Computed values

Crystal  Case  Functional  Remark  Segregation energy from the same sort of site in bulk NiAl (negative if bound) (most stable site) [eV]
interstitial oxygen impurity at a Σ5 [001](210) symmetric tilt boundary in NiAl (CsCl structure)  solute coverage 1.36 atoms/nm²  r²SCAN  not checked against measurements  -2.22